otherwise uncovered silicon (001) surface with 2×1 periodicity, reaction PH2* → PH* + H* (decomposition of an adsorbed fragment; the group's H moves to a surface Si atom that is two bonds from its site, and its P atom bonds to a surface Si atom that is two bonds from its site) at the two atoms of one dimer (Si-PH2 and Si-H), 2.36 nm² supercell by r²SCAN+rVV10 (remark: this method missed its lab check on barriers; a bare dimer is flat rather than buckled in some state; a spin crossing wasn't calculated; its electronic state is in doubt) => ΔE‡_rev 1.34 eV
α-cristobalite SiO2(101) with 4.9 single silanols per nm², etch step (*O)SiF3 + MeOH(g) → *OH + SiF3(OCH3)(g) (MeOH breaking the last Si-O back bond; once the site has reacted with 2 HF), 1.63 nm² cell by HSE06-D3(BJ)//r²SCAN+rVV10 (remark: r2SCAN+rVV10 missed its lab check on barriers; a higher saddle may lie on the way; the saddle covers only a later part of the step; the saddle covers only part of the step) => reverse barrier height measured from the adsorbed product state 0.97 eV